Simulation summary

Compound	Symmetry	Case	Method	Remark	Result
alpha-alumina	R3̄c, #167	Ga_Al-La_Al associate, charge +2, spin 1, about C1 symmetry, nucleus: La with 10 O at 2.14 to 3.01 Å, part of the defect, 4.19 Å from the atom with the most spin	PBEsol on HSE06 geometries	-	net spin on the atom (in its Voronoi cell) 0.061 electrons
cubic Y2O3	Ia-3	Sb on Y's site, charge -3, spin 1/2, on the Y site with 6 O at a mean 2.28 Å, about C2 symmetry, nucleus: Y with 6 O at 2.15 to 2.36 Å, 3.67 Å from the atom with the most spin, mean of 2 alike	PBEsol on HSE06 geometries	this charge is never the stable one	net spin on the atom (in its Voronoi cell) 0.006 electrons
4H-silicon carbide	-	Os_Si, 4H polytype, charge -1, spin 1/2, on the hexagonal site of Si, about Cs symmetry, nucleus: Si with 4 C at 1.85 to 1.90 Å, 3.09 Å from the atom with the most spin, mean of 2 alike	PBEsol on HSE06 geometries	-	net spin on the atom (in its Voronoi cell) 0.041 electrons
monoclinic hafnium oxide	-	F_O-Mg_Hf associate, charge 0, spin 1/2, on the O site with 3 Hf at a mean 2.08 Å, about C1 symmetry, nucleus: Hf with 7 O at 2.03 to 2.22 Å, 2.17 Å from the atom with the most spin	HSE	this charge is never the stable one	net spin on the atom (in its Voronoi cell) -0.011 electrons; net s spin on the atom (in its PAW sphere) -0.001 electrons; net p spin on the atom (in its PAW sphere) -0.001 electrons; net d spin on the atom (in its PAW sphere) -0.012 electrons
ordered Hf₀.₅Zr₀.₅O₂	Pc, #7	S_O, polar orthorhombic phase, Hf and Zr in alternate (001) planes, charge +3, spin 1/2, on the O site with 2 Hf and 1 Zr at a mean 2.11 Å, about C1 symmetry, nucleus: Hf with 6 O at 1.97 to 2.31 Å and 1 S at 2.51 Å, 2.51 Å from the atom with the most spin	HSE	this charge is never the stable one	net spin on the atom (in its Voronoi cell) 0.090 electrons; net s spin on the atom (in its PAW sphere) 0.002 electrons; net p spin on the atom (in its PAW sphere) 0.007 electrons; net d spin on the atom (in its PAW sphere) 0.051 electrons
hexagonal lanthanum oxide	P3̄m1, #164	Al_La-F_O associate, charge 0, spin 1/2, on the O site with 6 La at a mean 2.73 Å, about C1 symmetry, nucleus: F with 5 La at 2.56 to 2.91 Å and 1 O at 2.94 Å, part of the defect, 2.72 Å from the atom with the most spin	r2SCAN on HSE06 geometries	the cell is far too small for this state	net spin on the atom (in its Voronoi cell) 0.002 electrons
rutile tin dioxide	-	F_O-Zn_Sn associate, charge 0, spin 1/2, about Cs symmetry, nucleus: Sn with 6 O at 2.01 to 2.08 Å, 4.71 Å from the atom with the most spin	HSE	-	net spin on the atom (in its Voronoi cell) 0.000 electrons
silicon-I	-	Au_Si-Crᵢ associate, charge -1, spin 2, about Cs symmetry, nucleus: Si with 4 Si at 2.36 Å, 6.08 Å from the atom with the most spin, mean of 2 alike	PBEsol on HSE06 geometries	not a gapped ground state in this method; sensitive to the k-mesh	net spin on the atom (in its Voronoi cell) -0.011 electrons
rutile titanium dioxide	-	Os_Ti, charge +2, spin 1, about C2h symmetry, nucleus: Os with 6 O at 1.87 to 1.95 Å, part of the defect and with the most spin	HSE	-	net spin on the atom (in its Voronoi cell) 1.328 electrons; net s spin on the atom (in its PAW sphere) 0.073 electrons; net p spin on the atom (in its PAW sphere) 0.011 electrons; net d spin on the atom (in its PAW sphere) 1.360 electrons; net f spin on the atom (in its PAW sphere) -0.017 electrons
low quartz (silica)	-	Irᵢ, charge +2, spin 1/2, about C1 symmetry, nucleus: Si with 4 O at 1.58 to 1.68 Å, 2.94 Å from the atom with the most spin	r2SCAN on HSE06 geometries	-	net spin on the atom (in its Voronoi cell) 0.001 electrons
sinoite (disilicon dinitride oxide)	-	C_N-C_N associate, charge 0, spin 1, about C1 symmetry, nucleus: Si with 1 O at 1.63 Å, 2 N at 1.72 to 1.73 Å and 1 C at 1.80 Å, 3.55 Å from the atom with the most spin	HSE	-	net spin on the atom (in its Voronoi cell) 0.018 electrons; net s spin on the atom (in its PAW sphere) -0.004 electrons; net p spin on the atom (in its PAW sphere) -0.005 electrons; net d spin on the atom (in its PAW sphere) 0.010 electrons
cubic diamond (carbon)	-	Ag_C, charge -1, spin 1, about C3v symmetry, nucleus: Ag with 12 C at 1.89 to 2.57 Å, part of the defect and with the most spin	r2SCAN on HSE06 geometries	-	net spin on the atom (in its Voronoi cell) 0.389 electrons
hafnon (hafnium silicate)	-	N_O-N_O associate, charge +1, spin 1/2, about C1 symmetry, nucleus: Hf with 6 O at 2.04 to 2.40 Å and 2 N at 2.14 to 2.25 Å, 2.14 Å from the atom with the most spin	PBEsol on HSE06 geometries	a lower, rearranged state exists	net spin on the atom (in its Voronoi cell) 0.013 electrons
beta-Si3N4	P63/m	Sc on Si's site, charge 0, spin 1/2, about Cs symmetry, nucleus: Si with 4 N at 1.71 to 1.74 Å, 1.74 Å from the atom with the most spin, the higher in isotropic coupling's size of 2 such	DD-PBE0 on HSE06 geometries	-	net spin on the atom (in its Voronoi cell) 0.000 electrons
zinc-blende SiGe	F-43m	Ga on Si's site next to a vacancy of Si, an ordered alloy, charge 0, spin 1/2, about C1 symmetry, nucleus: Si with 4 Ge at 2.38 to 2.40 Å, 2.4 Å from the atom with the most spin	DD-PBE0 on HSE06 geometries	-	net spin on the atom (in its Voronoi cell) 0.039 electrons
baddeleyite (zirconia)	-	Al_Zr-Hᵢ associate, charge -1, spin 1/2, about C1 symmetry, nucleus: Zr with 7 O at 2.05 to 2.30 Å, 5.79 Å from the atom with the most spin	HSE	this charge is never the stable one	net spin on the atom (in its Voronoi cell) 0.007 electrons; net s spin on the atom (in its PAW sphere) 0.002 electrons; net d spin on the atom (in its PAW sphere) 0.006 electrons